bismuth sodium titanate (P4mm) by LAK (remark: doubtful: it includes the strain energy of another functional's geometry) → ΔE (vs. C2/m phase) -51.33 meV atom⁻¹
Mn2Co2N (Cmmm) by PBEsol → mean atomic volume 10 Å3/atom